Simulation summary

Formula & Space group & System & Functional & Remark & Result \\
\hline
wurtzite ZnS & P63mc & Ta substituting for Zn, 1 in 18 & HSE06 & doubtful: it includes the strain energy of another functional's geometry & substitution energy E_sub 3.61 eV \\
Ir5 Pt1 Rh2 & C222 & - & LDA & - & D(E) averaged from about 0.4 eV below to about 0.4 eV above E_F 1.104 states/eV per atom \\